Calculated properties

Formula; Theory; Mo-Br distance in the transition state (breaking bond) [Å]; Br-Si distance in the transition state (forming bond) [Å]; Magnitude of the transition state's imaginary frequency (rigid slab) [cm-1]; Net Bader charge on the adsorbate in the transition state [e]; Zero-point correction to the forward barrier [eV]
reaction MoO2Br2* + SiH3* → MoO2Br* + SiH3Br* on Si-terminated hexagonal MoSi2(10-11); rev-vdW-DF2; 2.69; 2.53; 187; -1.82; 0.03